At the AM05 level, NiMn3F8 (#10) shows a net magnetic moment of 0.25 μB per atom.
At the DFT-PBEsol level, ordered Al0.5Ga0.5N (#156) shows a volume of 10.9 Å³ per atom.
At the DFT-PBE level, CoV4Sb2 (#140) shows a lattice constant a of 9.984 Å and a lattice constant c of 4.576 Å.
According to DFT-PBE, TiMoNi4 (F-43m) has a density of states within about 0.2 eV of the Fermi level of 1.300 states/eV per atom, a spin polarisation near the Fermi level of -0.71 % and a largest spin moment on one atom of 0.897 μB.
According to DFT-PBE, AlCu2Co (#10) has a formation energy of -0.14 eV per atom.
At the SevenNet-l3i5 (machine-learned potential) level, ordered Na0.5Li0.5Se (#194) shows a formation energy of -0.83 eV per atom.
According to DFT-PBE, a two-dimensional (2D) nanosheet of ZrHf2S4Se2 (uniaxial strain of +0.8% parallel to the shortest primitive vector) has an ionization potential of 6.05 eV.
At the DFT-PBEsol level, zinc-blende BP (#216) (+2.25% biaxial (001) strain at constant perpendicular cell length) shows an energy relative to the unstrained cell of 14.78 meV/atom and a mean in-plane stress, positive in tension of 8.514 GPa.